DFT results

Q: What does HSE06+D3(BJ) give for ordered Hf$_{0.75}$Zr$_{0.25}$Se$_{0.25}$Te$_{1.75}$ (Cm)?
A: The theoretical VBM–CBM gap is 0.0 eV.

Q: What does HSEsol give for the (110) surface of BaScAuTe3 (Cmcm) (8.3 Å film)?
A: The theoretical VBM–CBM gap is 1.6 eV.

Task: estimate the MS-PBEl result for Sr$_{2}$CaAu (Pnma).
Answer: theoretical VBM–CBM gap 0.0 eV

Task: estimate the DFT-HSE06 result for a (100)-cut slab of Au$_{8}$Ag$_{3}$ (about 13 Å thick ({510} on the underlying cubic axes), with Hg for the outermost Au).
Answer: theoretical VBM–CBM gap 0.0 eV

Q: What does DFT-HSE06 give for SrNiZnGe$_{2}$ (F222)?
A: The theoretical VBM–CBM gap is 0.0 eV.

Task: estimate the DFT-HSE06 result for Cd$_{3}$Zn$_{3}$Te$_{3}$SSe$_{2}$ (Cm).
Answer: theoretical VBM–CBM gap 1.3 eV

Q: What does DFT-PBEsol give for a (001)-cut slab of RuInO$_{4}$ (about 8 Å thick (on the ordered crystal's own axes), with S for the outermost O)?
A: The theoretical VBM–CBM gap is 0.0 eV.

Q: What does DFT-HSE06 give for a (001)-cut slab of CoNi$_{2}$ (about 10 Å thick, with Pt for the outermost Ni)?
A: The theoretical VBM–CBM gap is 0.0 eV.

Q: What does DFT-HSE06 give for the HfAu$_{4}$Ga (100) surface (Cmmm) (9.8 Å film)?
A: The theoretical VBM–CBM gap is 0.0 eV.

Q: What does DFT-r2SCAN give for CaIrGa$_{3}$ (I4mm)?
A: The theoretical VBM–CBM gap is 0.0 eV.

Task: estimate the DFT-PBEsol result for the (110) surface of Sc4AuGa3 (P4/mmm) (11.8 Å film).
Answer: theoretical VBM–CBM gap 0.0 eV

Task: estimate the DFT-PBEsol result for V$_{3}$W (Fm$\bar{3}$m).
Answer: theoretical VBM–CBM gap 0.0 eV

Task: estimate the HSEsol result for a (10$\bar{1}$0)-cut slab of ordered Ba$_{0.5}$Sr$_{0.5}$ (about 11 Å thick, with Eu for the outermost Ba).
Answer: theoretical VBM–CBM gap 0.0 eV

Q: What does vdW-DF-C09 give for the sodium tetrahydroborate (001) surface (P4$_{2}$/nmc) (11.6 Å film)?
A: The theoretical VBM–CBM gap is 6.3 eV.

Task: estimate the DFT-HSE06 result for the La$_{4}$Cu$_{2}$O (100) surface (I4/mmm) (9.8 Å film).
Answer: theoretical VBM–CBM gap 0.0 eV

Q: What does DFT-HSE06 give for the Zr$_{2}$TaRh (110) surface (P4/mmm) (7.0 Å film)?
A: The theoretical VBM–CBM gap is 0.0 eV.